Task: estimate the HSE06 hybrid DFT result for Cs4Ga2(NH2)(OH)2F7 (P1).
Answer: theoretical energy band gap 5.1 eV

Task: estimate the HSE06 hybrid DFT result for Y4As2Se3 (P-3m1, #164).
Answer: theoretical energy band gap 1.1 eV